formula; space group; system; method; theoretical maximum bandgap in the neighbourhood of the Fermi energy [eV]; theoretical energy gap between occupied and unoccupied states [eV]
calcium chromium nitride (Ca₂CrN₃); P1̄; Sc dopant on a Ca site (site 1 of 2), 1 out of 12; HSE06; 1.474; 0.000